Na6Cl5Br (Cmmm, #65) was studied in r²SCAN (remark: doubtful: it includes the strain energy of another functional's geometry), where its formation energy equals -2.1 eV per atom. Within MACE-MPA-0 (machine-learned potential), ordered Ga0.5Al0.5As0.25Sb0.75 (Pm, #6) is found to have a volume of 28 Å³ per atom. Within SCAN, HfZrO4 (Pc) (-0.8% biaxial strain in the (001) plane) is found to have a hole mass (harmonic mean over directions) of 1.919 m_e. Within PBE, ordered ZnGe0.5Si0.5N2 (Pc, #7) (biaxially strained by +1% in the (100) plane, cell otherwise fixed) is found to have a hole mass (harmonic mean over directions) of 0.692 m_e, an energy relative to the unstrained cell of 2.550 meV/atom and a mean in-plane stress, positive in tension of 4.218 GPa.